{"compound": "orthorhombic ZnBi₂O₆ (zinc bismuth oxide)", "space_group": "Pmn2₁", "method": "HSE06", "theoretical smallest direct gap [eV]": 0.652, "experimental value": "ZnBi2O6 (P42/mnm): band gap = 1.8 eV (approximate, n-type conducting)"}